Crystal  Space group  Functional  Imaginary part of the interband dielectric function at 3 eV  Imaginary part of the interband dielectric function at 5 eV
Ag2CdSnS4  Pm  r2SCAN+rVV10  3.3  6.0